Relaxed structures from a DFT study of the reaction Rh(CH2CHCH2)(CO)2* → Rh(CO)2* + CH2CHCH2* on Rh(111) precovered with 7.9 CO per nm²

They can include metastable forms and reference structures, such as a clean host or a free molecule. Learned potentials proposed many of the starting structures, and made any amorphous part.

A slab (C8O8Rh64), relaxed in rev-vdW-DF2 with the first 32 atoms held:
80
Lattice="10.7803 0 0 -5.3901 9.336 0 0 0 25" pbc="T T F"
Rh 0 1.556 6
Rh 2.695 1.556 6
Rh 5.39 1.556 6
Rh 8.085 1.556 6
Rh -1.347 3.89 6
Rh 1.347 3.89 6
Rh 4.043 3.89 6
Rh 6.738 3.89 6
Rh -2.695 6.224 6
Rh 0 6.224 6
Rh 2.695 6.224 6
Rh 5.39 6.224 6
Rh -4.043 8.558 6
Rh -1.348 8.558 6
Rh 1.348 8.558 6
Rh 4.043 8.558 6
Rh 1.347 0.778 8.2
Rh 4.043 0.778 8.2
Rh 6.738 0.778 8.2
Rh 9.433 0.778 8.2
Rh 0 3.112 8.2
Rh 2.695 3.112 8.2
Rh 5.39 3.112 8.2
Rh 8.085 3.112 8.2
Rh -1.347 5.446 8.2
Rh 1.347 5.446 8.2
Rh 4.043 5.446 8.2
Rh 6.738 5.446 8.2
Rh -2.695 7.78 8.2
Rh 0 7.78 8.2
Rh 2.695 7.78 8.2
Rh 5.39 7.78 8.2
Rh 2.699 0.017 10.345
Rh -4.039 7.006 10.336
Rh -1.334 7 10.348
Rh 5.392 0.004 10.366
Rh 8.073 0.005 10.377
Rh 10.766 0.006 10.363
Rh 1.35 2.342 10.366
Rh 4.044 2.341 10.372
Rh 6.731 2.327 10.377
Rh 9.43 2.336 10.384
Rh 0.009 4.667 10.366
Rh 2.687 4.664 10.404
Rh 5.376 4.667 10.358
Rh 8.08 4.659 10.361
Rh 1.354 7.003 10.372
Rh 4.032 7 10.361
Rh -2.732 6.276 12.504
Rh -4.022 8.522 12.503
Rh 2.665 1.558 12.579
Rh 6.764 3.903 12.592
Rh -0.027 6.218 12.576
Rh 5.424 6.251 12.569
Rh -1.394 8.545 12.561
Rh 4.058 8.594 12.585
Rh 0.023 1.519 12.675
Rh 5.36 1.557 12.683
Rh 8.124 1.59 12.683
Rh -1.381 3.942 12.67
Rh 1.309 3.883 12.665
Rh 4.071 3.919 12.685
Rh 2.724 6.25 12.685
Rh 1.323 8.556 12.687
C -0.092 9.288 14.042
C 9.534 0.663 14.085
C 1.403 2.192 14.064
C 8.031 3.256 14.083
C -0.1 4.788 14.055
C 4.138 5.518 14.066
C 4.742 2.738 14.202
C 2.028 7.412 14.2
O 1.499 2.212 15.238
O -0.042 4.875 15.229
O 4.295 5.609 15.229
O -0.274 9.19 15.202
O 9.481 0.59 15.259
O 7.941 3.257 15.257
O 4.734 2.744 15.367
O 2.022 7.403 15.365
